| compound | symmetry | system | functional | remark | workfunction [eV] |
|---|---|---|---|---|---|
| LaRu$_{2}$NiGa$_{4}$ | #166 | (10$\bar{1}$0) surface plane, 6.0 Å slab | r2SCAN+rVV10 | - | 4.0 |
| AgCu | #65 | (001) surface plane, 12.4 Å slab | DFT-r2SCAN | - | 4.1 |
| Mg$_{2}$PdGa$_{3}$ | #194 | (10$\bar{1}$0) surface plane, 9.0 Å slab | GAM | - | 3.7 |
| LaAuGaAl$_{2}$ | - | thin film exposing the (100) face, film thickness ca. 9 Å, Miller indices {100} in the underlying tetragonal lattice, Sn substitution at the outermost Al positions | DFT-PBEsol | - | 4.1 |
| LaPtGe$_{2}$ | #63 | (001) surface plane, 6.6 Å slab | rev-vdW-DF2 | - | 3.9 |
| Rh2Ga2Ge | P-3m1 | (10-10) surface, 10.7 Å film | DFT-HSE06 | - | 4.5 |
| Rh4Co5 | I4/mmm | (110) surface, 10.8 Å film | WC | - | 4.7 |
| YPt$_{2}$Cu | #139 | (100) surface plane, 10.2 Å slab | MS-PBEl | - | 3.6 |
| YSi$_{2}$ | - | thin film exposing the (110) face, approx. thickness 8 Å, Lu instead of the outermost Y | DFT-HSE06 | - | 3.9 |
| In4PAs2Sb | I-42m | (100) surface, 12.3 Å film | DFT-r2SCAN | doubtful | 4.6 |
| Ta3Mo | Immm | (010) surface, 9.2 Å film | DFT-HSE06 | - | 4.9 |
| GeSbTe$_{3}$ | - | point defect $\mathrm{As_{Ge}}$ in a sheet, 14.3% As doping | DFT-PBEsol | doubtful | 4.8 |
| RhCu5 | C2/m | (010) surface, 7.3 Å film | DFT-PBEsol | - | 4.9 |
| LaZnRhGe$_{2}$ | #119 | (100) surface plane, 8.3 Å slab | r2SCAN+SOC | - | 3.6 |
| ZrGe | #63 | (010) surface plane, 20.1 Å slab | DFT-PBEsol | - | 3.5 |
| Sc$_{3}$CuAl$_{2}$ | - | thin film exposing the (101) face, slab thickness ca. 12 Å, Miller indices {310} in the underlying cubic lattice, Mg substitution at the outermost Al positions | DFT-PBEsol | - | 3.1 |